Computed values

According to PBE, a (001) slab of Cu (about 11 Å thick, with Co for the outermost Cu) has a density of states within about 0.2 eV of the Fermi level of 0.917 states/eV per atom, a spin polarisation near the Fermi level of -65.42 % and a largest spin moment on one atom of 1.873 μB.
At the r²SCAN level, an isolated sheet of TiS2 [P-3m1] (4 layers) shows a density of states within about 0.2 eV of the Fermi level of 0.079 states/eV per atom.
At the vdW-DF-cx level, Hf3SSe2Te3 [Cm] shows a density of states within about 0.2 eV of the Fermi level of 0.187 states/eV per atom.
According to r²SCAN, the (10-10) surface of In6PSb5 [P-3m1] (7.3 Å film) has a density of states within about 0.2 eV of the Fermi level of 0.337 states/eV per atom.